DFT (PBE) gives Ge6Si (space group C2/m) a cell parameter a of 17.57 Å, a b of 4.046 Å and a c of 9.886 Å.
DFT (PBE) gives W_Nb in rhombohedral potassium metaniobate (dopant: W, 14.3%) a cell parameter a of 5.685 Å, a c of 6.966 Å and a per-atom volume change ΔV/V0 of -2.989 %.
DFT (PBE) gives HfZrGe2S2 (space group P4mm) a cell parameter a of 3.644 Å and a c of 8.023 Å.
DFT (r2SCAN) predicts that Bi_Sn in SnGe2O6 (space group C2/c) (1 of 4 replaced) has a cell parameter a of 10.07 Å, a b of 9.152 Å, a c of 5.604 Å, a mean dopant-site bond length (CN = 6) of 2.247 Å and a per-atom volume change ΔV/V0 of 1.788 %.
DFT (PBEsol) predicts that Sn_Sb in Th2SbN2 (space group I4/mmm) ((001)-oriented, in-plane biaxial strain of -2%, 1 of 5 sites doped) has a cell parameter a of 3.930 Å, a c of 13.99 Å, a mean dopant-site bond length (CN = 20) of 3.817 Å and a per-atom volume change ΔV/V0 of 0.840 %.
DFT (PBE) gives a film, in (111) orientation, of NiTi2 (film thickness ~10 Å) a cell parameter a of 4.132 Å, a ⟨dNN⟩ of 2.510 Å and a thickness between the outermost atoms of 8.282 Å.
PBE+D3(BJ) predicts that I_Se (site 3 of 3) in TeSe5 (space group C2) (1 of 20 replaced) has a cell parameter a of 7.072 Å, a b of 4.138 Å, a c of 10.62 Å, a mean dopant-site bond length (CN = 2) of 2.841 Å and a per-atom volume change ΔV/V0 of 1.562 %.
DFT (PBEsol) predicts that Cs_K in monoclinic potassium chlorostannate (1 of 8 replaced) has a cell parameter a of 7.095 Å, a b of 7.174 Å, a c of 12.27 Å, a mean dopant-site bond length (CN = 8) of 3.494 Å and a per-atom volume change ΔV/V0 of 1.174 %.